bare Si(100) in the p(2×2) buckled-dimer reconstruction, reaction SiCl4 → SiCl3* + Cl*, lateral cell area: 1.18 nm² | rev-vdW-DF2//r²SCAN+rVV10 (remark: r2SCAN+rVV10 missed its lab check on barriers; a lower path may exist; the path was followed in a higher electronic state) | ΔE‡ (from the adsorbed state) 0.30 eV | transition-state energy relative to the separated reactants -0.13 eV
OH-terminated amorphous SiO2 (4.1 OH nm⁻²), etch step (*O)SiF3 + MeOH(g) → *OH + SiF3(OCH3)(g) (MeOH breaking the last Si-O back bond; once the site has reacted with 2 HF), surface Si with pre-reaction bonds to F of 1.56, 1.57 and 1.57 Å and to O of 1.60 Å, of which the 1.60 Å one breaks, lateral cell area 1.45 nm² | HSE06-D3(BJ)//r²SCAN+rVV10 with a ωB97M-V cluster correction (remark: r2SCAN+rVV10 missed its lab check on barriers; one patch of a glass that a learned potential made; one site of one small amorphous model; the surface is metastable, as it has a lower form) | intrinsic activation barrier (referenced to the adsorbed reactants) 1.31 eV | transition-state energy relative to the separated reactants 0.57 eV | ΔE‡_rev (adsorbed products → TS) 0.91 eV
hydrogen-passivated (2×1) reconstruction of the silicon (001) surface, outside the reaction site, reaction SiH2Cl* → SiH* + HCl(g) (elimination from an adsorbed fragment; the group's Cl leaves with one of its own H atoms) at the two atoms of one dimer (Ge-SiH2Cl and Ge-H), 2.36 nm² slab cell | r²SCAN+rVV10 (remark: not checked against measurements) | E_act, measured from the start of the reaction coordinate 2.94 eV | ΔE‡_rev (adsorbed products) 0.32 eV | overall energy barrier including desorption (largest rise from any state to a later one) 2.94 eV